Computed values

Calculations on a surface Ti atom (bonded to 5 O, and to O of the adsorbate; 1.5 Å below the adsorbate-free surface's top heavy atom) beside the adsorbed product of the step O-TiBr3* + H2O → O-TiBr2(OH)* + HBr (earlier: TiBr4 binds at O-H and loses Br as HBr) on hydroxylated (001) surface of anatase TiO2 with 4.7 terminal OH groups per nm² (coverage 0.78 per nm²) with r²SCAN ΔSCF on r²SCAN+rVV10 geometries (remark: its lab check passed, but had no case like this; the real surface's full reconstruction is left out; its calibration, in a metal, may not carry over; the product may have lower forms; less sure, as electrons probably drifted into a level that the hole pulls down; less sure for a transition metal in a compound) yield a Ti 2p3/2 core-level binding energy (CLBE, from the surface's pre-adsorption vacuum level, aligned to one measured peak) of 463.57 eV.
With r²SCAN ΔSCF, we obtain for a Ti atom (bonded to 5 N at 2.04 to 2.13 Å and 1 O at 2.24 Å; bonded to the added O; 2.3 Å into the electrode from the electrode's outer plane that the polarization points away from) at O on N's site (3.5 Å into the electrode from the electrode's outer plane that the polarization points towards) in a stack of orthorhombic Hf0.5Zr0.5O2 capacitor with TiN(111) electrodes (remark: atoms' shifts narrowly missed their lab check; one small model of the interface; the stack's own moments are left out) a Ti 2p3/2 core-electron binding energy (CEBE) from the Fermi level, with one-line calibration to experiment of 455.05 eV and a Ti 2p CLS vs. the average BE in the defect-free electrode interior of -0.07 eV.
Calculations on a surface Ti atom (bonded to 8 Si, and to 5 C of the adsorbate; 0.4 Å above the adsorbate-free surface's top heavy atom) beside intact adsorbed HfCp(NMe2)3 on bare C54-TiSi2(001) (coverage 0.64 per nm²) with RPBE ΔSCF on r²SCAN+rVV10 geometries (remark: its lab check passed, but had no case like this; the thin slab distorts; the surface is metastable, as it has a lower form; partly dissociated, with a bond stretched by over 18%; its calibration, in a metal, may not carry over; at best metastable, as a reacted form is lower) yield a Ti 2p3/2 BE (vs. E_F, one-point calibration to experiment) of 454.24 eV.
Calculations on a surface Ti atom (bonded to 5 N, and to S of the adsorbate; level with the adsorbate-free surface's top heavy atom; one of 2 alike) beside reacted SF4 (split into FS (on Ti) and 3 × F (on Ti)) on TiN(100) (clean surface) (coverage 0.86 per nm²) with RPBE ΔSCF on r²SCAN+rVV10 geometries (remark: its lab check passed, but had no case like this; its calibration, in a metal, may not carry over; other products may be lower) yield a Ti 2p3/2 BE (vs. E_F, one-point calibration to experiment) of 454.95 eV.